First-principles data

a TaPt3 contact on ZnTe(110) was studied in r2SCAN with HSE06 band edges (remark: this method failed its lab check), where its n-type Schottky barrier height equals 1.07 eV and its p-type Schottky barrier height equals 0.89 eV. a RuAl contact on InP(110) was studied in r2SCAN with HSE06 band edges (remark: this method failed a lab check: a barrier's change between two contacts on one III–V crystal; this method failed a lab check: a barrier's change between two nitrides or other such compounds on Si or Ge), where its n-type Schottky barrier height equals 0.43 eV and its p-type Schottky barrier height equals 0.91 eV. Within r2SCAN+rVV10 with HSE06 band edges, the TaSi2(0001) [P6422]/InGaAs2(100) [P-4m2] [zincblende (110)] contact (remark: this method failed a lab check: a barrier's change between two metals on one substrate) is found to have an n-type Schottky barrier height of -0.10 eV and a p-type Schottky barrier height of 0.66 eV. Ta(110) deposited on GeO2(101) (rutile type) was studied in r2SCAN+rVV10 with HSE06 band edges, where its n-type Schottky barrier height equals 0.97 eV. Within r2SCAN with HSE06 band edges, a LaSi2 contact on β-Ga2O3(100) (remark: this method failed its lab check) is found to have an n-type Schottky barrier height of 0.07 eV and a p-type Schottky barrier height of 4.11 eV. Within r2SCAN with HSE06 band edges, a Co2Si contact on 4H-SiC(000-1) (remark: this method failed its lab check) is found to have an n-type Schottky barrier height of 1.30 eV and a p-type Schottky barrier height of 1.84 eV. Within r2SCAN+rVV10 with HSE06 band edges, Pt(111) deposited on orthorhombic perovskite-structured LaGaO3(120) is found to have an n-type Schottky barrier height of 2.91 eV. a Mo contact on 3C-SiC(110) was studied in r2SCAN with HSE06 band edges (remark: this method failed its lab check), where its n-type Schottky barrier height equals 0.27 eV and its p-type Schottky barrier height equals 1.95 eV. When Mo on SiC (4H) is measured, the Schottky barrier for electrons is 1.11 eV (film, (0001) face, n-type, as deposited, I-V). When Mo on SiC (6H) is measured, the Schottky barrier for holes is 1.6 eV (300 K, p-type, I-V).